First-principles data

rev-vdW-DF2 run on titanium tin selenide (TiSnSe4) [No. 10] finished: b = 3.660 Å, unit-cell edge length c = 6.663 Å, ρ = 5.526 g cm⁻³, average nearest-neighbor distance = 2.608 Å, lattice parameter β (conventional cell) = 90.03 degrees